Calculated properties

Compound & Space group & Functional & Sizes of spin moments (with spin-orbit coupling, Np) [μB] & Net spin moment (with spin-orbit coupling) [μB per formula unit] \\
\hline
rhombohedral Ca2NpIr3 & R-3m & DFT-r2SCAN & 2.40 & 2.70 \\